{"compound": "Al substituting for Ni at the Σ5 (210)[001] symmetric tilt grain boundary in NiAl with the CsCl structure", "system": "substituting on the most open Ni site, one antisite atom per 0.73 nm²", "method": "DFT-r2SCAN", "remark": "not checked against measurements", "segregation energy from a substitutional site in bulk NiAl (negative if bound) [eV]": -0.15}